DFT results

| Formula | Symmetry | Functional | Result | experiment |
|---|---|---|---|---|
| CoMo(OH)6 | P21 | r2SCAN+U+rVV10 | calculated energy band gap 2.12 eV | - |
| PtAl2Te4 | No. 87 | r²SCAN | cell volume per atom 30.4 Å³ per atom | - |
| Sr6N3H2I | No. 164 | r²SCAN | magnetic moment 0.00 μB/atom | - |
| ScUO4 | No. 14 | HSE06 | calculated energy band gap 3.59 eV | - |
| Y2ZnTl | No. 225 | linear response in LDA | Stoner factor (maximum value) 0.53 | - |
| Li3Tm | Fm-3m | PBE | cell volume per atom 22.7 Å³ per atom | - |
| Heusler GdAu2Cd | - | r²SCAN | maximum atomic magnetic moment μ_max 7.10 μB; saturation magnetisation μ_0M_s 1.01 T; magnitude of the spin polarization at the Fermi level 9 %; energy advantage of parallel spin alignment over the best alternative arrangement 5 meV per magnetic atom | - |
| Co2TiTl | No. 225 | the learned potential PET-OMATPES, at its own relaxed structure and not DFT's | volume V after geometry optimisation with a machine-learned force field 14.27 Å³ per atom; formation energy ΔEf with structures relaxed and evaluated by a machine-learned interatomic potential 0.015 eV per atom; machine-learned force field energy above the hull of competing phases at MLFF-optimised geometries 225 meV atom⁻¹ | - |
| K3BP2 | No. 71 | r²SCAN | magnetic moment 0.00 μB/atom | - |
| KAgV2O6 | No. 15 | r²SCAN | density 3.81 g cm⁻³; decomposition energy (negative if stable) -9 meV atom⁻¹; cohesive energy 5.22 eV per atom | - |
| TiVO4 | I-4m2 | r²SCAN | cell volume per atom 11.2 Å³ per atom | - |
| YMnIn | Imma | r²SCAN | maximum atomic magnetic moment μ_max 4.07 μB; saturation magnetisation μ_0M_s 0.00 T; magnitude of the spin polarization at the Fermi level 0.0 %; energy advantage of parallel spin alignment over the best alternative arrangement -56 meV per magnetic atom | - |
| RbPaF6 | No. 67 | HSE06 | calculated direct gap Eg^dir 6.38 eV | - |
| Fe5Be2P | No. 140 | r²SCAN | cell volume per atom 10.5 Å³ per atom | - |
| TmRu2Sb | Fm-3m | r²SCAN | ΔEf -0.55 eV per atom | - |
| chalcopyrite zinc silicon arsenide | - | r2SCAN with spin-orbit coupling | CBM spin splitting (r2SCAN) 0.000 meV; Rashba coupling strength αR at the bottom of the conduction band in r2SCAN 0.04 eV Å; valley splitting at the valence band maximum (r2SCAN) 0.000 meV | - |
| perovskite rubidium manganese fluoride | No. 221 | r2SCAN+U fit to orders, Monte Carlo | Néel temperature from energy mapping 75 K | Néel temperature 83 K (perovskite) |
| barium chloroiodide (BaICl) | No. 62 | PBE | density 4.64 g cm⁻³; decomposition energy (negative if stable) -19 meV atom⁻¹; cohesive energy 3.79 eV per atom | BaICl (Pnma): density 4.6 g/cm³ (Eu-doped) |
| Cs2TlSrBr5 | No. 12 | r²SCAN | calculated energy band gap 3.98 eV | - |
| K2ThF6 | P-62m | r2SCAN+rVV10 | bulk modulus 54 GPa | - |
| USiTe3 | No. 148 | PBE | cell volume per atom 36.5 Å³ per atom | - |
| CoNiSi | P-62m | PBE | bulk modulus 194 GPa | - |
| MnRhIr | No. 107 | r²SCAN | maximum atomic magnetic moment μ_max 3.51 μB; saturation magnetisation μ_0M_s 0.00 T; magnitude of the spin polarization at the Fermi level 0.0 %; energy advantage of parallel spin alignment over the best alternative arrangement -214 meV per magnetic atom | - |
| V3MoC4 | Pm-3m | PBE | cell volume per atom 9.4 Å³ per atom | - |
| Li2LuYO4 | No. 119 | r²SCAN | density 5.77 g cm⁻³; decomposition energy (negative if stable) 22 meV atom⁻¹; cohesive energy 6.03 eV per atom | - |
| K5Au4Se8Br | No. 83 | r²SCAN | density 5.45 g cm⁻³; cohesive energy 3.00 eV per atom | - |
| Pb2Th5O12 | No. 12 | PBEsol | cell volume per atom 16.0 Å³ per atom | - |
| Ba2ScO3F | I4mm | r²SCAN | magnetic moment 0.00 μB/atom | - |
| CsBaAcCl6 | No. 174 | PBE | calculated direct gap Eg^dir 4.97 eV | - |
| Ag3SCl | No. 146 | HSE06 | calculated energy band gap 1.67 eV | - |
| CaRh2B2 | No. 70 | PBE | density 6.10 g cm⁻³; cohesive energy 5.78 eV per atom; density of states at the Fermi energy 0.18 per eV per atom | - |
| Li3Cr2O5 | No. 2 | r2SCAN+U | ΔEf -2.30 eV per atom | - |